r2SCAN meta-GGA predicts that Rb2NiP2 (I4/mmm) has a magnetization M of 0.0 Bohr magnetons per atom.

HSEsol gives Cu1 K2 Sb1 (Cmcm, orthorhombic) a magnetization M of 0.0 Bohr magnetons per atom.

GGA-PBE predicts that B2 Cs1 F7 (Pba2, orthorhombic) has a magnetization M of 0.0 Bohr magnetons per atom.

r2SCAN meta-GGA predicts that Ba1 Pd4 Se6 (C2/m, monoclinic) has a magnetization M of 0.0 Bohr magnetons per atom.

r2SCAN meta-GGA predicts that Li2 Mg3 Sn1 Te2 (P3m1, trigonal) has a magnetization M of 0.0 Bohr magnetons per atom.

r2SCAN+U gives Fe2 Li1 O6 Sb1 (Fdd2, orthorhombic) a magnetization M of 0.0 Bohr magnetons per atom.

r2SCAN+U predicts that Co3 Mg2 O5 (P-1, triclinic) has a magnetization M of 0.6 Bohr magnetons per atom.

r2SCAN meta-GGA gives Co12 Mg2 P7 (P-6, hexagonal) a magnetization M of 0.2 Bohr magnetons per atom.

optB86b-vdW predicts that (H3O)I·H2O (P1) has a magnetization M of 0.0 Bohr magnetons per atom.

r2SCAN meta-GGA gives tetragonal silver indium selenide a magnetization M of 0.0 Bohr magnetons per atom.

r2SCAN meta-GGA predicts that K3Sb7 (P63mc) has a magnetization M of 0.0 Bohr magnetons per atom.

r2SCAN meta-GGA predicts that Be1 F3 Rb1 (P2₁2₁2₁, orthorhombic) has a magnetization M of 0.0 Bohr magnetons per atom.

GGA-PBE gives W6PdAl3 (P4/mmm) a magnetization M of 0.0 Bohr magnetons per atom.

r2SCAN meta-GGA gives Pt2 Sc1 Y1 (P6₃/mmc, hexagonal) a magnetization M of 0.0 Bohr magnetons per atom.

r2SCAN meta-GGA predicts that Li2CdSi (F-43m) has a magnetization M of 0.0 Bohr magnetons per atom.

GGA-PBE gives NaHCl2 (R-3m) a magnetization M of 0.0 Bohr magnetons per atom.

GGA-PBE gives Ni1 Ta2 (Fddd, orthorhombic) a magnetization M of 0.0 Bohr magnetons per atom.

r2SCAN+U predicts that chromium antimonate (Cmmm, orthorhombic) has a magnetization M of 0.0 Bohr magnetons per atom.

r2SCAN meta-GGA gives La2GaGe2 (Immm) a magnetization M of 0.1 Bohr magnetons per atom.

r2SCAN meta-GGA gives Fe6 Ni1 Pd1 (R-3m, rhombohedral) a magnetization M of 2.3 Bohr magnetons per atom.

r2SCAN+U predicts that Ca2Fe2O5 (Pbam) has a magnetization M of 0.0 Bohr magnetons per atom.

r2SCAN+rVV10 gives Cs2BaI4 (I-42d) a magnetization M of 0.0 Bohr magnetons per atom.

GGA-PBE predicts that Ba1 Sn1 (Pm-3m, cubic) has a magnetization M of 0.0 Bohr magnetons per atom.

r2SCAN meta-GGA gives Pt3 Si1 (I4/mcm, tetragonal) a magnetization M of 0.0 Bohr magnetons per atom.

r2SCAN meta-GGA predicts that Cs1 Ni2 Te2 (I4/mmm, tetragonal) has a magnetization M of 0.0 Bohr magnetons per atom.

GGA-PBE gives TmNbO4 (C2/c) (remark: 4f moments left out) a magnetization M of 0.0 Bohr magnetons per atom.

r2SCAN meta-GGA gives TlSe-type InGaTe₂ a magnetization M of 0.0 Bohr magnetons per atom.

r2SCAN meta-GGA predicts that As3 N4 U4 (Amm2, orthorhombic) has a magnetization M of 0.5 Bohr magnetons per atom.

GGA-PBE gives Cs2 O2 S1 Sn1 (Cmcm, orthorhombic) a magnetization M of 0.0 Bohr magnetons per atom.

r2SCAN+rVV10 predicts that Cu1 Rb1 S1 Sb2 Se3 (Cmcm, orthorhombic) has a magnetization M of 0.0 Bohr magnetons per atom.

r2SCAN meta-GGA gives Mn1 Si4 V1 (P4/mmm, tetragonal) a magnetization M of 0.0 Bohr magnetons per atom.

r2SCAN meta-GGA predicts that Pa3NiAs6 (P4/nmm) has a magnetization M of 0.0 Bohr magnetons per atom.